Computed values

Measurements on CaGeO3 (P-1) find a bulk modulus of 82 GPa (wollastonite). With r²SCAN, we obtain for CaGeO3 [P-1, No. 2] a bulk modulus of 74 GPa. With r2SCAN, with independent particles, we obtain for Zr4C3N [R-3m, No. 166] a film's extinction coefficient k at 365 nm of 1.76 and a film's refractive index n at 365 nm of 2.89.